- CuPt-ordered GaAlAs2: DFT (PBE) formation energy -0.41 eV/atom
- SnMgSi2N4 [Cm]: DFT (PBEsol) volume 11.9 Å³/atom